[r²SCAN on HSE06 geometries] 2H-aluminum nitride, Zr_Al center, charge -1, spin 1, about C3v symmetry, nucleus: Al with 4 N at 1.85 to 1.92 Å, 3.35 Å from the atom with the most spin, mean of 3 alike: quadrupole coupling eQVzz/h of ²⁷Al = -4.55 MHz, net spin on the atom (in its Voronoi cell) = 0.011 electrons
[PBEsol on HSE06 geometries] alpha-Al2O3 [R-3c], Ca on Al's site next to F on O's site, charge +2, spin 1, about C1 symmetry, nucleus: Al with 6 O at 1.80 to 2.15 Å, 2.15 Å from the atom with the most spin: quadrupole coupling eQVzz/h of ²⁷Al = -7.04 MHz, net spin on the atom (in its Voronoi cell) = -0.002 electrons